{"formula": "InP", "sg": "F-43m", "case": "Li interstitial at the In-core 90° Shockley partial dislocation, Burgers vector 1/6⟨112⟩, line along ⟨110⟩, glide plane (111), core structure: glide set, with the double-period reconstruction, one defect per 16.7 Å of line", "xc": "DFT (r2SCAN)", "distance from Li to its nearest atom (in the bulk, charge +1) [Å]": 2.54, "Löwdin charge of Li (in the bulk, charge +1) [e]": 0.75}